Formula & Symmetry & Case & Method & Result \\
\hline
theta-Al2O3 & C2/m & Si on Al's site next to Si on Al's site, charge 0, Cs symmetry & r2SCAN & ⟨d(Si–O)⟩ over 2 neighbours of the defect's second Si atom 1.750 angstrom; ⟨d(Si–O)⟩ over 2 O neighbors of one of the defect's two Si atoms 1.751 angstrom; net integrated spin magnetization 0 Bohr magnetons \\
hafnon (hafnium orthosilicate) & - & defect pair of an oxygen vacancy defect and silicon on the hafnium site (Vac(O)–Si(Hf)), q = -2, point group C1 & r2SCAN & average Si–O bond length over 2 bonds to the defect Si 1.879 angstrom; net integrated spin magnetization 0 Bohr magnetons \\